DFT results

According to PBEsol, the Ca$_{5}$Sn$_{4}$O$_{13}$ member of the Ruddlesden-Popper homologous series (strain-fixed, single-domain Cmc2_1 at 0 K, stress-free, a ≤ b in the ideal Ruddlesden-Popper setting) (remark: not checked against measurements) has a static permittivity along a of 15.0, a static permittivity along b of 15.0 and a static permittivity along c of 18.6.